Simulation summary

PdAu3Ga6 (P3m1, trigonal) | DFT-r2SCAN | a-axis lattice constant: 4.023 Å | cell length c: 13.08 Å | density: 10.11 g/cc | average nearest-neighbor distance ⟨dNN⟩: 2.589 Å | shortest Pd–neighbor distance in the first coordination shell: 2.531 Å | maximum first-shell bond length around palladium: 2.734 Å
ordered GeS0.25Se0.75 (Pm, monoclinic), under uniaxial strain of -1% in the [010] direction | r2SCAN+rVV10 | a-axis lattice constant: 4.562 Å | b lattice parameter: 3.717 Å | cell length c: 10.88 Å | density: 5.036 g/cc | average nearest-neighbor distance ⟨dNN⟩: 2.499 Å | shortest Se–neighbor distance in the first coordination shell: 2.541 Å
Nb3VAs4Te4 (C2), at 4 GPa | DFT-r2SCAN | a-axis lattice constant: 6.443 Å | b lattice parameter: 12.71 Å | cell length c: 6.445 Å | density: 7.756 g/cc | average nearest-neighbor distance ⟨dNN⟩: 2.699 Å | shortest V–neighbor distance in the first coordination shell: 2.733 Å
ScV2B6 (P6/mmm, hexagonal) | DFT-r2SCAN | a-axis lattice constant: 5.222 Å | cell length c: 6.412 Å | density: 4.643 g/cc | average nearest-neighbor distance ⟨dNN⟩: 1.944 Å
MgCdY6Al4 (P4/mmm, tetragonal) | DFT-PBEsol | a-axis lattice constant: 3.578 Å | cell length c: 22.18 Å | density: 4.549 g/cc | average nearest-neighbor distance ⟨dNN⟩: 3.108 Å
MgCdZnSe3 (P63mc, hexagonal), pressure: 1.5 GPa | DFT-HSE06 | a-axis lattice constant: 4.151 Å | cell length c: 20.44 Å | density: 4.780 g/cc | average nearest-neighbor distance ⟨dNN⟩: 2.514 Å | shortest Mg–neighbor distance in the first coordination shell: 2.539 Å | maximum first-shell bond length around magnesium: 2.559 Å
Sb2S3, sheet, -1.6% uniaxial strain along a shortest lattice vector | DFT-r2SCAN | a-axis lattice constant: 3.745 Å | b lattice parameter: 11.49 Å | average nearest-neighbor distance ⟨dNN⟩: 2.481 Å | z_max − z_min of the atomic positions: 4.779 Å | shortest S–neighbor distance in the first coordination shell: 2.426 Å | maximum first-shell bond length around sulfur: 2.654 Å
PbS (Amm2, orthorhombic), (001) biaxial strain, ε = +1% | DFT-HSE06 | a-axis lattice constant: 4.158 Å | b lattice parameter: 11.29 Å | cell length c: 8.527 Å | density: 5.957 g/cc | average nearest-neighbor distance ⟨dNN⟩: 2.742 Å | shortest Pb–neighbor distance in the first coordination shell: 2.734 Å; vs observed: unstrained PbS (Fm-3m): density = 7.57 g/cm³ (295.55 K, synthetic)